{"compound": "reaction Co(iPr-dad)2* → Co(iPr-dad)* + iPr-dad* on Si-terminated CoSi2(111) precovered with 5.4 Cl per nm²", "system": "1.49 nm² cell, iPr-dad: 1,4-diisopropyl-1,4-diazabutadiene", "method": "harmonic transition-state theory on optB88-vdW//rev-vdW-DF2", "remark": "the same calculation in rev-vdW-DF2 missed its lab check on clean surfaces' barriers; DFT didn't follow the whole path; may be too fast, as any rise to the separated fragments isn't counted", "base-10 logarithm of the forward reaction rate constant in s⁻¹ at 200 °C": -7.6, "base-10 logarithm of the forward reaction rate constant in s⁻¹ at 300 °C": -3.8, "base-10 logarithm of the forward reaction rate constant in s⁻¹ at 400 °C": -1.2, "log10 of the unblocked reaction probability per gas-surface encounter at 300 °C (no blocking by the layer)": -3.0}
{"compound": "hydroxylated monoclinic HfO2(-111) slab carrying 2.3 bridging and 2.3 terminal OH groups per square nanometer", "system": "band of the antisymmetric Hf-O stretch of O bonded to three Hf and Si (mixed with the skeletal bend at Si bonded to three Cl and two O; one mode per cell) at the reacting site after the step O-H* + SiCl4 → O-SiCl3* + HCl, cell area 1.3 nm²", "method": "GGA-PBEsol", "remark": "the product may have lower forms", "average length of the bonds undergoing the stretching vibration [Å]": 2.301}
{"compound": "gallium mononitride (GaN)", "system": "defect pair of a Be substitutional on Ga and a S substitutional on N, charge 0, Cs symmetry, local vibrational mode: the 2nd highest of 5, in a phonon gap", "method": "RPBE at r2SCAN's lattice", "remark": "its lab check passed, but had no case like this", "harmonic wavenumber [cm-1]": 450}
{"compound": "polar orthorhombic (Pca21) Hf0.5Zr0.5O2 with Sc on 12.5% of the cation sites and W on 6.25% of the cation sites", "system": "stress-free, one quasi-random Hf13Zr13Sc4W2O64 cell, uniform polarization reversal with oxygen crossing the cation planes, through Pbcm", "method": "HSE06 on r2SCAN+rVV10 geometries", "calculated band-gap energy (at the transition state) [eV]": 3.43}